1. Ti2N (P42/mnm), bound O–vacancy pair, with the vacancy on the N site,, O coordination: 6 Ti, incl. E_f(V_N) vs. elemental N, O source: H2O, H2 released: PBEsol on rescaled r2SCAN geometries (remark: not checked against measurements) solution energy (without zero-point energy) 1.25 eV, solution energy (with zero-point energy from r2SCAN) 1.04 eV
2. Pd2Si (P-62m), bound H–vacancy pair, with the vacancy on the Pd site,, the lowest of the inequivalent Pd sites, H next to 2 Pd, including the vacancy's formation, H taken from H2 gas, removed Pd referred to the pure element: r²SCAN (remark: not checked against measurements) solution energy (without zero-point energy) 1.89 eV, solution energy (with zero-point energy) 1.92 eV
3. Ti5Si3 (P63/mcm), interstitial Na: RPBE on r2SCAN geometries (remark: not checked against measurements) solution energy (against bulk Na) 3.71 eV
4. HfO2 with an amorphous structure, one Ar atom, min.-energy site, 1 cell, d(center–nearest atom) = 2.24 Å in pristine glass, min. contact d(Ar···O) = 2.58 Å: r2SCAN+rVV10 (remark: not checked against measurements; a learned potential made the glass) solution energy (from the free gas, negative if bound) 1.42 eV, zero-point correction to the solution energy 0.03 eV
5. hydrogenated amorphous silicon nitride (SiN:H) with 20% H (modelled as Si44N62H26), one N2 molecule, at one cell's lowest site, centred 3.15 Å from the nearest atom of the undisturbed glass, closest contact N to H 2.59 Å: PBE0-D3(BJ) on r2SCAN+rVV10 geometries (remark: not checked against measurements; the glass is a bond-switching model; for the intact gas, which may also react with the glass) solution energy (from the free gas, negative if bound) -0.40 eV
6. additional indium atom in the amorphous Si2N2O matrix, charge state q = +2, electron chemical potential at midgap, average over the cells' most stable sites: DD-PBE0 on r2SCAN geometries (remark: not checked against measurements; a learned potential made the glass; the guest binds to a flaw of the glass in some cells) solution energy (against a free In atom) 0.71 eV
7. SiOCN (amorphous, 11 at% H, model formula Si40O40N18C10H14), one N2 molecule, min.-energy site, 1 cell, d(center–nearest atom) = 2.8 Å in pristine glass, min. contact d(N···H) = 2.56 Å: PBE0-D3(BJ) on r2SCAN+rVV10 geometries (remark: not checked against measurements; the glass is a bond-switching model; for the intact gas, which may also react with the glass) solution energy (from the free gas, negative if bound) -0.30 eV
8. added Co atom in a-SiN:H (H content 20 at.%), charge state q = +3, electron chemical potential at midgap, average over the cells' most stable sites: r2SCAN+rVV10 on r2SCAN geometries (remark: not checked against measurements; the glass is a bond-switching model; charge or spin leaves the guest in some cells; an electronic state is unsure) solution energy (against bulk Co) 5.66 eV, solution energy (against a free Co atom) 0.77 eV
9. NiAl (Pm-3m), N trapped at a vacancy of Al, N next to 2 Ni and 3 Al, one Ni atom moved from its own site to a site of Al, including the vacancy's formation, N taken from NH3 with release of H2, removed Al referred to the pure element: RPBE on rescaled r2SCAN geometries (remark: not checked against measurements) solution energy (without zero-point energy) 3.66 eV, solution energy (with zero-point energy from r2SCAN) 3.26 eV
10. WSi2 (I4/mmm), Mg on Si's site: PBEsol on r2SCAN geometries (remark: not checked against measurements; may not be converged with the cell's size) solution energy (against bulk Mg and bulk Si) 1.44 eV
11. Ta (Im-3m), Mn on Ta's site: RPBE on r2SCAN geometries (remark: not checked against measurements) solution energy (against bulk Mn) 0.04 eV
12. an extra Ga atom in amorphous TaN, relaxed from the largest voids, mean over sites: PBEsol on r2SCAN geometries (remark: not checked against measurements; a learned potential made the glass; the glass settled further at some sites) solution energy (against bulk Ga) 0.97 eV
13. amorphous hydrogenated silicon carbonitride (a-SiCN:H) containing 21 at.% hydrogen (Si46N32C26H28 model), one CH4 molecule, most favorable site in one cell, center to nearest glass atom 2.46 Å before insertion, shortest contact after insertion 2.21 Å for H–H: r2SCAN+rVV10 (remark: not checked against measurements; the glass is a bond-switching model; for the intact gas, which may also react with the glass) solution energy (from the free gas, negative if bound) -0.41 eV, zero-point correction to the solution energy 0.05 eV
14. extra Al atom in amorphous sp²-bonded BN, charge state q = +1, electron chemical potential at midgap, average over the cells' most stable sites: r²SCAN (remark: not checked against measurements; the glass is a bond-switching model) solution energy (against bulk Al) -3.28 eV, solution energy (against a free Al atom) -6.87 eV
15. an extra Ba atom in organosilicate glass (SiCOH) with CH2 as a quarter of its bridges, charge +1, Fermi level at mid-gap, mean over cells' lowest sites: HSE06 on r2SCAN geometries (remark: not checked against measurements; the glass is a bond-switching model) solution energy (against a free Ba atom) -2.20 eV
16. TiSi2 (Fddd), bound Br–vacancy pair, with the vacancy on the Ti site,, Br coordinated by 4 Ti and 10 Si, one Si displaced from its site onto the Ti sublattice, vacancy formation energy included, Br referenced to Br2 gas and removed Ti to elemental Ti: r²SCAN (remark: not checked against measurements) solution energy (without zero-point energy) 5.60 eV, solution energy (with zero-point energy) 5.62 eV
17. additional rhodium atom in the amorphous Ti38B25N37 matrix, initial guess: largest voids, structure relaxed, mean across sites: r²SCAN (remark: not checked against measurements; a learned potential made the glass) solution energy (against bulk Rh) 0.13 eV
18. additional aluminum atom in the amorphous Zr2Al2O7 matrix, charge state q = +3, electron chemical potential at midgap, average over the cells' most stable sites: HSE06 on r2SCAN geometries (remark: not checked against measurements; a learned potential made the glass) solution energy (against a free Al atom) -7.42 eV
19. Rh (Fm-3m), Al_{Rh} defect: optB86b-vdW on r2SCAN geometries (remark: not checked against measurements) solution energy (against bulk Al) -1.82 eV
20. MoSi2 (I4/mmm), Pt_{Si} defect: PBEsol on r2SCAN geometries (remark: not checked against measurements; may not be converged with the cell's size) solution energy (against bulk Pt and bulk Si) 2.31 eV
21. additional copper atom in the amorphous HfO2 matrix, charge state q = +1, electron chemical potential at midgap, average over the cells' most stable sites: HSE06 on r2SCAN geometries (remark: not checked against measurements; a learned potential made the glass; the glass settled further in some cells) solution energy (against a free Cu atom) -2.50 eV
22. additional aluminum atom in the amorphous Ta2O5 matrix, charge state q = +3, electron chemical potential at midgap, average over the cells' most stable sites: PBEsol on r2SCAN geometries (remark: not checked against measurements; a learned potential made the glass) solution energy (against bulk Al) -5.02 eV, solution energy (against a free Al atom) -8.82 eV
23. Si42C10O64 model of amorphous silicon oxycarbide containing 9 at.% carbon and no hydrogen, one He atom, at one cell's lowest site, centred 2.97 Å from the nearest atom of the undisturbed glass, closest contacts He to O 2.98 Å and He to O 2.98 Å: rev-vdW-DF2 on r2SCAN+rVV10 geometries (remark: not checked against measurements; the glass is a bond-switching model) solution energy (from the free gas, negative if bound) -0.05 eV
24. AlN with an amorphous structure, one H2O molecule, min.-energy site, 1 cell, d(center–nearest atom) = 2.11 Å in pristine glass, min. contact d(H···N) = 1.39 Å: r2SCAN+rVV10 (remark: not checked against measurements; a learned potential made the glass; for the intact gas, which may also react with the glass) solution energy (from the free gas, negative if bound) 0.69 eV, zero-point correction to the solution energy 0.06 eV